First-principles data

| Compound | Theory | Stable charge state at midgap Fermi level [e] |
|---|---|---|
| NH3 substituting for S in freestanding monolayer 2H-WS2 | r2SCAN+rVV10 | 0.00 |